Computed values

Al2PAs (P3m1); GGA-PBEsol; compression modulus 79 GPa
ordered Mg0.75Hg0.25O (P2/m, monoclinic); r²SCAN; compression modulus 152 GPa
ordered YSc0.5Al0.5N2 (R-3m, rhombohedral); PET-OMat-S (machine-learned potential); compression modulus 172 GPa
NiCu2Al5 (Pmm2, orthorhombic); PET-OMat-S (machine-learned potential); compression modulus 107 GPa
MoRuN2 (P63/mmc); PET-OMat-S (machine-learned potential); compression modulus 285 GPa
fcc copper; revTPSS; compression modulus 178 GPa [measured: bulk modulus = 140 GPa (fcc)]
InAlAsSb (Pmm2), on the lattice of GaAlAsSb; GGA-PBE; compression modulus 76 GPa
SrZrZn6Ge3 (P-6, hexagonal); PET-MAD-S 1.6 (machine-learned potential); compression modulus 81 GPa
rock-salt hafnium carbide; GGA-PBEsol; compression modulus 255 GPa [measured: bulk modulus = 243 GPa (rock salt, single crystal, from measured single-crystal elastic constants)]
K2PdC2 (P-3m1, trigonal), on the lattice of Rb2PdC2; r²SCAN; compression modulus 26 GPa
AlGaO3 (R3c); PET-OMAD-S (machine-learned potential); compression modulus 224 GPa
Mn2SnTiO6 (R3); rigid-ion Morse (force field); compression modulus 140 GPa
Sr2TiSnO6 (Fm-3m, cubic), on the lattice of Ba2TiSnO6; MACE-MPA-0 (machine-learned potential); compression modulus 119 GPa
Ir2Co5Ni (C2/m, monoclinic); MACE-MPA-0 (machine-learned potential); compression modulus 237 GPa
LiCNS (P6_3mc, hexagonal); GGA-PBEsol; compression modulus 16 GPa
BeY3PS4 (P-43m, cubic); GGA-PBE; compression modulus 75 GPa
ordered AlP0.4As0.6 (R3m, rhombohedral); GFN1-xTB (tight binding); compression modulus 68 GPa
Sr2TiFeO6 (Fm-3m), on the lattice of Sr2RuFeO6; MACE-MPA-0 (machine-learned potential); compression modulus 132 GPa
ordered W0.5Mo0.5O3 (P6/mmm, hexagonal); PET-OMAD-S (machine-learned potential); compression modulus 171 GPa
AgGd2Ge2 (P4/mbm); PET-OMat-S (machine-learned potential); compression modulus 69 GPa
In3GaS4 (P3m1), on the lattice of In3GaSe4; PBE+D3(BJ); compression modulus 12 GPa
MnFeNi2 (Cmmm, orthorhombic); MEAM (force field); compression modulus 169 GPa
ordered In0.5Al0.5Bi (P3m1, trigonal); PBE+D3(BJ); compression modulus 39 GPa
WSiC2 (P6_3mc, hexagonal); MACE-MPA-0 (machine-learned potential); compression modulus 191 GPa